{"formula": "Cu2FeGaTe4 (copper iron gallium telluride)", "sg": "I-4, No. 82", "xc": "DFT-HSE06", "calculated lowest direct bandgap [eV]": 0.86}
{"formula": "Zn2Si2O9B2", "sg": "P-4, No. 81", "xc": "DFT-HSE06", "calculated lowest direct bandgap [eV]": 5.49}
{"formula": "LaRhH3", "sg": "P21/m", "xc": "DFT-r2SCAN", "calculated lowest direct bandgap [eV]": 0.71}
{"formula": "LiRaF3", "sg": "Pm-3m", "xc": "r²SCAN+rVV10", "calculated lowest direct bandgap [eV]": 7.82}
{"formula": "LiPbCl3 (lithium lead chloride)", "sg": "R3c, No. 161", "xc": "DFT-HSE06", "calculated lowest direct bandgap [eV]": 5.10}
{"formula": "NaAg3S2 (sodium silver sulfide)", "sg": "Fd-3m, No. 227", "xc": "DFT-HSE06", "calculated lowest direct bandgap [eV]": 1.95}
{"formula": "suredaite (SnPbS3)", "expt.": "band gap 1.05 eV (orthorhombic), density 5.96 g/cm³ (orthorhombic)", "xc": "HSE06+D3", "calculated lowest direct bandgap [eV]": 1.50, "mass per unit volume [g/cc]": 6.30, "ΔE vs. competing phases [meV atom⁻¹]": -24}
{"formula": "Zn4RbAsP2", "sg": "R-3m, No. 166", "xc": "DFT-r2SCAN", "calculated lowest direct bandgap [eV]": 0.89}
{"formula": "CaPtH6 (calcium platinum hydride)", "sg": "F-43m, No. 216", "xc": "DFT-r2SCAN", "calculated lowest direct bandgap [eV]": 4.18}
{"formula": "MgCuAsSe4", "sg": "I-4, No. 82", "xc": "DFT-HSE06", "calculated lowest direct bandgap [eV]": 1.42}
{"formula": "K2TiB2O6", "sg": "R-3m, No. 166", "xc": "DFT-HSE06", "calculated lowest direct bandgap [eV]": 3.61}
{"formula": "Cu3In7Sn2S16 (copper indium tin sulfide)", "sg": "Pmm2, No. 25", "xc": "DFT-HSE06", "calculated lowest direct bandgap [eV]": 1.35}